| formula | system | functional | remark | result |
|---|---|---|---|---|
| Cu substituting for Ga near the a-Al₂O₃/a-InGa₃Zn₂O₈ interface | interface 1, depth 0.4 Å into a-InGa₃Zn₂O₈, 4 oxygen neighbors | DFT-HSE06 | one site in one model; a metastable level; the glass itself may hold the carrier; includes a wider rearrangement of the stack; involves a charge at which the stack's own anions bond to each other; not converged with the cell's size; an unsure charge correction; a broken-symmetry spin state; its depth differs with its charge | +4/+3 CTL referenced to the VBM of amorphous InGa₃Zn₂O₈ 2.42 eV; trap depth below the conduction band of amorphous InGa₃Zn₂O₈, +4/+3 transition 0.45 eV; +4/+3 CTL referenced to the VBM of amorphous Al₂O₃ 2.16 eV; trap depth below the conduction band of amorphous Al₂O₃, +4/+3 transition 3.28 eV |
| Zn substituting for Hf near the a-HfO₂/a-InGa₃Zn₂O₈ interface | interface 1, depth 1.7 Å into a-HfO₂, 6 oxygen neighbors | DFT-r2SCAN | one site in one model; a metastable level in HSE06; involves a charge at which the stack's own anions bond to each other; not converged with the cell's size; the same calculation in HSE06 missed its lab check | 0/-1 CTL referenced to the VBM of amorphous InGa₃Zn₂O₈ 1.54 eV |